Calculated properties

When the Se_S defect (8-fold site) in tetragonal KCu₄S₃ (P4/mmm, tetragonal) (sublattice concentration 1/12) is calculated with rSCAN (remark: doubtful: it includes the strain energy of another functional's geometry), the substitution energy is 0.22 eV.
We ran PET-OMat-S (machine-learned potential) on the Ga_Ge defect (next to 4 Ge) in hexagonal ordered Ge₀.₇₅Si₀.₂₅ (P6₃mc, hexagonal) (sublattice concentration 1/24) and found that its substitution energy is 0.20 eV.
We ran DFT (r2SCAN) on the P_O defect (next to 5 Ca and 1 Cd) in orthorhombic Ca₃CdO₄ (Cmmm, orthorhombic) (sublattice concentration 1/16) and found that its substitution energy is 7.23 eV.
We ran DFT-PBEsol on the P_Se defect (site 2 of 2) in orthorhombic Zn₅S₂Se₂Te (Imm2, orthorhombic) (sublattice concentration 1/6) and found that its substitution energy is 1.77 eV.
We ran SevenNet-l3i5 (machine-learned potential) on Ga substituting for In in wurtzite InN (P63mc) (1 in 18) and found that its substitution energy is -0.87 eV.
When the C_N defect (next to 1 Ga and 3 In) in trigonal ordered In₀.₅Ga₀.₅N (P3m1, trigonal) (at a (0001) biaxial strain of +0.75% (ordered structure's axes), site fraction 1/18) is calculated with LAK (remark: doubtful: it includes the strain energy of another functional's geometry), the substitution energy is 3.59 eV.
When Pt substituting for Au in PdAu (R-3m) (1 in 16) is calculated with DFT-PBE (remark: doubtful: it includes the strain energy of another functional's geometry), the substitution energy is 0.36 eV.
We ran DFT-PBEsol on Si substituting for B in LiBO2 (I-42d) (1 in 8) and found that its substitution energy is 4.24 eV.